formula; symmetry; method; remark; calculated band-gap energy [eV]
Mg2CdHgSeTe3; Pm; rSCAN; -; 1.37
hexagonal Mn3Sn intermetallic; #194; r2SCAN meta-GGA; -; 0.00
rhombohedral potassium scandium thallium bromide K2ScTlBr6; #146; r2SCAN meta-GGA; -; 3.33
orthorhombic Ga5N2P2As; #22; DFT (PBEsol); doubtful: it relaxed to a cell whose proportions differ from the given one's by over 8%; 0.47